| compound | space group | system | theory | result |
|---|---|---|---|---|
| Ag1 O3 Ta1 | R-3c | - | r2SCAN+rVV10 | magnetic moment 0.00 μ_B/atom |
| In3 Te2 | R-3m | - | r2SCAN+rVV10 | cell volume per atom 30.7 Å³/atom |
| Al3 B3 Na1 O12 Rb5 | P1 | - | r²SCAN | E_form -2.56 eV per atom |
| Hf4 In1 S8 | F-43m | - | r²SCAN | shear modulus μ 22 GPa; Young's modulus (Y) 56 GPa |
| Hf2 O24 Sb1 Ti9 | P2 | - | HSEsol | magnetic moment 0.00 μ_B/atom |
| Al9 Ba1 Ru2 | P6/mmm | - | r²SCAN | v_F (rms) 4.99 10⁵ m/s; intraband plasma frequency for a-axis polarisation 3.07 eV; ħω_p,b 3.07 eV; Drude plasma frequency for E ∥ c 4.56 eV |
| Ni1 O4 Se1 | Cmcm | - | r2SCAN+U+rVV10 | bulk modulus B 89 GPa |
| B8 La7 Pt20 | I4/mmm | - | r²SCAN | cell volume per atom 16.7 Å³/atom |
| B6 Cr1 Ga5 O18 | P-1 | - | r²SCAN | cell volume per atom 8.6 Å³/atom |
| O8 P2 Pb1 Ti1 | C2/c | - | HSE | computed min. direct gap 4.25 eV; computed band gap with SOC 4.22 eV |
| delafossite CuAlO2 | R-3m | neutral Cu vacancy, Cu-rich | GGA-PBEsol | defect formation enthalpy ΔH_f 1.06 eV |
| BaCa23Zr4O32 | Cmmm | - | r2SCAN0 | density ρ 3.66 g/cm^3; energy above the convex hull of competing phases 46 meV per atom |
| Ag1 Cu1 O2 | P63/mmc | no spin | r²SCAN | computed band gap 0.00 eV |
| ordered Sc0.0625Ga0.9375N | I-43m | - | r²SCAN | cell volume per atom 11.6 Å³/atom |
| ordered CdTe0.5S0.5 | I-42d | - | r²SCAN | computed band gap 1.18 eV |
| Na1 S3 Si1 Sr3 | Pban | - | r²SCAN | cell volume per atom 26.7 Å³/atom |
| Ca4 Ge2 S3 | P-3m1 | - | HSE | computed band gap 0.81 eV |
| Sc2CoIn8 | P4/mmm | - | r²SCAN | mean formation energy of a set of vacancies 0.28 eV |
| Au1 Ga1 O2 | R-3m | - | G0W0@r2SCAN (with r2SCAN's spin-orbit coupling added) | computed lowest direct G₀W₀ quasiparticle gap including SOC 2.74 eV; smallest vertical gap minus band gap by single-shot GW including spin-orbit effects 1.69 eV |
| Mg3 O12 Si4 | Cc | - | r2SCAN+rVV10 | cell volume per atom 12.0 Å³/atom |
| Hf2TlN | P63/mmc | - | r2SCAN+rVV10 | computed band gap 0.00 eV |
| As2 Ba2 Cd1 | Cmc21 | neutral cadmium-site vacancy, Cd-rich | r²SCAN | defect formation enthalpy ΔH_f 2.13 eV |
| As1 B7 P6 | R3 | - | r²SCAN | cell volume per atom 11.9 Å³/atom |
| C40 NbGe2 (10-11) surface | - | - | r2SCAN+rVV10 | surface energy γ 1.74 J/m^2 |